DFT results

c-CH$_2$CH$_2$CH$_2$CH$_2$CH$_2$CH$_2$/Ir(100) by RPBE//rev-vdW-DF2 (remark: the same calculation in rev-vdW-DF2 missed its lab check) => adsorption energy (negative values indicate binding) 0.35 eV, energy of formation from CH$_4$(g) and H$_2$(g) 5.06 eV
SiH3Cl adsorbed on Si-terminated tetragonal MoSi2(112) precovered with 6.5 Br per nm², 1.24 nm² cell by RPBE//rev-vdW-DF2 (remark: the same calculation in rev-vdW-DF2 missed its lab check on clean surfaces; the surface itself rearranges; the layer has a lower arrangement that the search missed) => adsorption energy (negative values indicate binding) 0.30 eV, adsorption energy penalty vs. the clean surface (positive = weaker binding) 0.16 eV
SiH$_3$CH$_3$ adsorbed at 2.9 CH$_2$CHCH$_2$ nm⁻² precoverage on the Ni-terminated δ-Ni$_2$Si(100) surface (axes b<a<c), 1.05 nm² cell by RPBE//rev-vdW-DF2 (remark: the same calculation in rev-vdW-DF2 missed its lab check on clean surfaces; the layer rearranges into a higher form than its reference, and a lower one may exist) => adsorption energy (negative values indicate binding) -0.27 eV
SiH$_2$Cl$_2$ adsorbed on Si-terminated PtSi(011) (axes b < a < c) with 6.3 Cl per nm² adsorbed beforehand, 1.58 nm² cell by r2SCAN+rVV10//rev-vdW-DF2 (remark: the same calculation in rev-vdW-DF2 missed its lab check on clean surfaces; the surface itself rearranges) => adsorption energy (negative values indicate binding) -0.31 eV, adsorption energy penalty vs. the clean surface (positive = weaker binding) 0.09 eV